Simulation summary

Formula  Method  Remark  Density ρ [g/cm3]  Elastic modulus (E) [GPa]  avg. CN of cations  Average bond distance [Å]  Formation energy E_f [eV atom⁻¹]
melt-quenched amorphous 29In2O3-38.7GeO2-32.3SnO2 (mol%)  r²SCAN+rVV10  a learned potential made the glass  6.178  106  5.40  2.044  -1.77